With DFT (r2SCAN), we obtain for a-In-Ga-O (In:Ga = 1:5) containing an O_i defect (at a site where it rests at charge 0 as a peroxide ion, with O bonded to Ga at 1.88 Å, In at 2.13 Å, and O bonded to Ga at 1.86 Å) (remark: a learned potential made the glass; not checked against measurements, and a related check on crystals missed; the RPA puts such levels lower in energy; one site in one model; includes a lasting rearrangement of the glass) a (0/2−) charge transition level below the CBM of 1.18 eV.
Calculations on the fluorine-on-oxygen substitutional defect in amorphous indium-gallium-zinc oxide (In:Ga:Zn molar ratio of 1:1:4) (mean of the values at the individual sites) with DD-PBE0 (remark: a learned potential made the glass; not checked against measurements; some of its traps are shallow in r2SCAN, and may ionise in a larger cell) yield a (1+/1−) charge transition level below the CBM of -0.37 eV.
With DD-PBE0, we obtain for a peroxide defect formed by hole self-trapping (charge state +2) in amorphous In-Ga-Zn-O (In:Ga:Zn = 3:2:1) (on atoms within a few Å of an O site at the top of the valence band, originally bonded to Ga at 1.96 Å, Zn at 1.97 Å, Zn at 2.04 Å, In at 2.32 Å) (remark: a learned potential made the glass; not checked against measurements, and a related check on crystals missed; one site in one model) a (2+/0) charge transition level below the CBM of 1.76 eV and a (2+/0) charge transition level above the VBM of 1.59 eV.
Calculations on a-In-Ga-O (In:Ga = 1:1) containing an H_i defect (mean of the values at the individual sites) with DFT (r2SCAN) (remark: a learned potential made the glass; not checked against measurements; the RPA puts such levels lower in energy; some of its traps are shallow in r2SCAN, and may ionise in a larger cell) yield a (1+/1−) charge transition level below the CBM of -0.91 eV and an E<sub>CBM</sub> − ε(+1/-1), with any energy-lowering hop made in each charge state of -0.92 eV.
Calculations on F on O's site in amorphous InGaZnO4 of low density (5.53 g/cm³) (mean over sites) with hybrid DFT (HSE06) (remark: a learned potential made the glass; not checked against measurements; some of its traps are shallow in r2SCAN, and may ionise in a larger cell) yield a (1+/1−) charge transition level below the CBM of -0.50 eV.
Calculations on oxygen vacancy (V_O) in amorphous indium zinc oxide with In:Zn = 1:3 (S3 (153-atom structural model)) with HISS (remark: a learned potential made the glass; not checked against measurements) yield an E<sub>CBM</sub> − ε(+2/0), each charge state in its own ground-state site of -0.17 eV.
With DD-PBE0, we obtain for N on O's site in amorphous In-Ga-Zn oxide (In:Ga:Zn = 3:1:1) (at an O site originally bonded to Zn at 1.96 Å, Zn at 2.06 Å, In at 2.08 Å, Zn at 2.14 Å) (remark: a learned potential made the glass; not checked against measurements, and a related check on crystals missed; one site in one model) a (1+/1−) charge transition level below the CBM of 0.63 eV and a (1+/1−) charge transition level above the VBM of 2.55 eV.
With DD-PBE0, we obtain for the chlorine-on-oxygen substitutional defect in amorphous indium-gallium-zinc oxide (In:Ga:Zn molar ratio of 2:1:2) (O site, original bond lengths 1.98 Å (Zn), 2.08 Å (In), 2.09 Å (In)) (remark: a learned potential made the glass; not checked against measurements; one site in one model; the ion has left its site, so it's more like an interstitial near a neutral vacancy) a (1+/1−) charge transition level below the CBM of -0.11 eV.